Formula  System  Functional  Remark  Result
RuO2(110)-supported Pd_5 cluster (bare support)  most stable 3D or vertical isomer  PBEsol  the slab's magnetism may be an artefact  shortest Pd-Pd internuclear distance in the cluster 2.56 Å; nearest-neighbor distance to a surface O atom 2.02 Å; cluster charge by Bader (QTAIM) partitioning 0.94 e; cluster-projected net spin moment, Hirshfeld scheme 0.0 Bohr magnetons; adhesion energy relative to the free cluster frozen in its supported geometry (positive = bound) 6.89 eV
Pd_3/O-TiN(111) (full O layer on the next N sites)  minimum-energy surface-parallel geometry  r²SCAN+rVV10  an idealized termination  shortest Pd-Pd internuclear distance in the cluster 2.60 Å; nearest-neighbor distance to a surface O atom 2.07 Å; cluster charge by Bader (QTAIM) partitioning 0.76 e; cluster-projected net spin moment, Hirshfeld scheme 0.8 Bohr magnetons; adhesion energy relative to the free cluster frozen in its supported geometry (positive = bound) 2.44 eV
ZrN(100)-supported Pd_2 cluster (bare support)  minimum-energy surface-parallel geometry  r²SCAN+rVV10  -  shortest Pd-Pd internuclear distance in the cluster 2.66 Å; nearest-neighbor distance to a surface N atom 2.10 Å; cluster charge by Bader (QTAIM) partitioning -1.07 e; cluster-projected net spin moment, Hirshfeld scheme 0.0 Bohr magnetons; adhesion energy relative to the free cluster frozen in its supported geometry (positive = bound) 6.04 eV